crystal & symmetry & system & method & perpendicular distance d⊥ above the bulk-terminated terrace [Å] & shortest manganese-ruthenium distance [Å] \\
\hline
ruthenium (Ru) & P6_3/mmc, no. 194 & solute element Mn at the (0001)-oriented free surface, unreconstructed, with the B step (close-packed, with a triangular microfacet), on the vicinal (01-19) surface with terraces 10.5 Å wide on average, between A and B steps in turn, one Mn per 8.1 Å of step, with Mn as an adatom on the terrace, in an hcp hollow & DFT (PBEsol) & 1.83 & 2.46 \\